Computed values

4H-silicon carbide, vanadium at the silicon position neighboring interstitial fluorine, 4H polytype, charge -2, spin 1, on the hexagonal site of Si, about Cs symmetry, nucleus: V with 1 F at 1.92 Å and 4 C at 2.03 to 2.09 Å, part of the defect and with the most spin
functional: r²SCAN on HSE06 geometries
remark: transition-metal guests' couplings missed their lab check; the orbital term is left out, and may be large
isotropic hyperfine constant a_iso of vanadium-51: -27.4 MHz
vanadium-51 axial hyperfine parameter b (with A∥ = a + 2b): 7.60 MHz